Calculated properties

CdMg3Ba2Sb4 (C222) / DFT (LDA) (remark: doubtful: it includes the strain energy of another functional's geometry) / ΔH_mix relative to BaMg2Sb2 (I4/mmm) and BaCd2Sb2 (I4/mmm): -7.148 meV atom⁻¹